DFT results

monoclinic BiSbTe3 (Cm), As_Te (next to 1 Bi and 2 Sb), 5.56% As-doped | PBE+D3(BJ) | a-axis lattice constant: 15.66 Å | lattice constant b: 4.300 Å | unit-cell edge length c: 9.225 Å | mean dopant-site bond length (CN = 3): 2.770 Å | relative change in mean atomic volume: -2.219 %
trigonal Na3Cl2I (P-3m1), Te_I, (0001) biaxial strain ε_∥ = +2.4% (ordered-cell indexing), 1 of 4 sublattice sites | RPBE+D3 | largest atomic spin magnetic moment: 0.321 μ_B
rhombohedral ordered Sn0.5Si0.5C (R3m) | SCAN | computed band gap E_g: 1.2 eV
tetragonal W4Re3 (I4mm), Ta_W (site 2 of 4), 25% Ta-doped | LDA | average DOS within approximately ±0.4 eV of the Fermi level: 0.765 states/eV per atom
(11-20) wurtzite CdTe surface, d_slab = 6.9 Å | HSE06 | ionization potential (IP): 5.9 eV; vs experiment: CdTe (F-43m): ionisation energy 5.8 eV
monoclinic In2GaAl3As6 (C2/m), neutral V_Al (site 2 of 2), 36-atom cell, chemical potentials of the pure elements | r2SCAN | energy of formation: 0.9 eV
HfTiO4 (P-421m), (100) surface, 7.1 Å film | PBE | computed minimum vertical band gap: 2.595 eV
Au2P3 (C2/m), Cd substituting for Au (2-fold site), 1 in 12 | AM05 | computed E_LUMO − E_HOMO: 0.000 eV
(100) monoclinic MnFe6 surface (C2/m), d_slab = 10.1 Å | PBE (remark: doubtful) | surface energy γ: 2.7 J/m2
monoclinic Al3PAs2 (Cc) | PBEsol | computed widest band gap in the vicinity of the Fermi level: 1.338 eV | computed E_LUMO − E_HOMO: 1.338 eV
LiI, (110) film, around 11 angstroms thick, outermost iodine swapped out for bromine | PBE | mean nearest-neighbour distance: 2.747 Å | thickness between the outermost atoms: 8.204 Å | distance from a substituent to the closest unsubstituted atom of the slab: 2.650 Å
In3GaSeS3, sheet | LDA | alloy formation energy referenced to the corresponding In3GaSe4 and In3GaS4 sheets: 0.581 meV per atom
ordered Sb2Se0.5S2.5, sheet | MACE-MPA-0 (machine-learned potential) | ΔE_f: -0.2 eV per atom
SnS2, neutral S_Sn in a sheet, in the tin-rich limit, using a cell of 36 atoms | PET-MAD-S 1.6+D3(BJ) (machine-learned potential) | energy of formation: 4.1 eV
SiC2 (P-3m1), (10-11) surface, 11.9 Å film | r2SCAN (remark: doubtful: it includes the strain energy of another functional's geometry) | surface energy γ: 2.3 J/m2
orthorhombic In4PAs2Sb (Amm2), neutral V_In (next to 2 As and 2 P), 32-site supercell | PBE | mean outward NN displacement Δr around the defect: -0.170 Å | max. displacement of host atoms: 0.265 Å